Computed values

- α-cristobalite SiO2(101) with 4.9 single silanols per nm², reaction O-H* + YCp3 → O-Y(C5H5)2* + CpH (first ligand exchange), 1.63 nm² cell: r2SCAN+rVV10 Bader charge of the reacting O atom at the transition state -1.52 e, Bader charge of the reacting H atom at the transition state 0.43 e, Bader charge of the reacting Y atom at the transition state 2.04 e